compound	symmetry	system	lab value	theory	remark	result
zinc-blende aluminum antimonide	-	-	band gap 1.6 eV (zincblende, 0 K)	HSE06@PBE	-	calculated electronic band gap 1.73 eV
MoRu2Co	P-6m2, No. 187	-	-	MACE-MPA-0 (machine-learned potential)	-	C44 93.14 GPa
PtPdTe2SeS	Pm, No. 6	1 + 1 superlattice	-	PBE+D3(BJ)	-	ρ 8.874 g/cm³; mean NN distance 2.544 Å; a 4.812 Å; unit-cell edge length b 3.875 Å; c-axis lattice parameter 6.700 Å; lattice angle β of the conventional cell 90.10 degrees
TaTiNb2C2	P3m1, No. 156	1 + 1 superlattice	-	SCAN	-	density of states within about 0.4 eV of the Fermi energy 0.527 states/eV per atom
ZrTiWN3	P3m1, No. 156	-	-	PET-MAD-S 1.6 (machine-learned potential)	doubtful: it relaxed to a cell whose proportions differ from the given one's by over 8%	E_f -1.23 eV/atom
Fe2PtPd	Pmmm, No. 47	-	-	PBE	doubtful: it includes the strain energy of another functional's geometry	E_f -0.13 eV/atom
Cd2MgZnSeTe3	Pm	1 + 1 superlattice	-	PBE	-	E_f -0.61 eV/atom
WSSe	-	sheet	-	LDA	doubtful	ionization energy 5.34 eV